formula & space group & functional & calculated band gap [eV] \\
\hline
hexagonal VMoTe$_{4}$ & No. 187 & HSE06 & 0.47 \\